Computed values

At the r2SCAN on HSE06 geometries level, a Hf–F defect pair (Hf_In–F_i) in c-indium oxide (charge +1, spin 1/2, on the In site with 6 O at a mean 2.19 Å, about C1 symmetry, nucleus: In with 6 O at 2.11 to 2.24 Å, 4.61 Å from the atom with the most spin) (remark: a lower, rearranged state exists; the isotropic part lacks core polarization) shows an isotropic part of the ¹¹⁵In hyperfine interaction of -37.6 MHz and a ¹¹⁵In anisotropic HF coupling A_aniso (A∥ = A_iso + 2A_aniso) of 1.77 MHz. According to DD-PBE0 on HSE06 geometries, O on P's site next to S on P's site in zinc-blende InP (F-43m) (charge +1, spin 1/2, about Cs symmetry, nucleus: In with 4 P at 2.55 to 2.58 Å, 7.05 Å from the atom with the most spin, mean of 2 alike) (remark: this charge is never the stable one; the isotropic part lacks core polarization) has an isotropic part of the ¹¹⁵In hyperfine interaction of 69.9 MHz and a ¹¹⁵In anisotropic HF coupling A_aniso (A∥ = A_iso + 2A_aniso) of 2.59 MHz.